Simulation summary

Formula  Case  Method  Isotropic ¹³C hyperfine coupling a [MHz]  Axial ¹³C hyperfine coupling b (A∥ = a + 2b) [MHz]  Net spin on the atom (in its Voronoi cell) [electrons]
diamond (C)  substitutional Al atom (Al$_\text{C}$), charge 0, spin 1/2, about C3v symmetry, nucleus: C with 4 C at 1.52 to 1.56 Å, 4.17 Å from the atom with the most spin, mean of 3 alike  DD-PBE0 on HSE06 geometries  0.70  2.03  0.012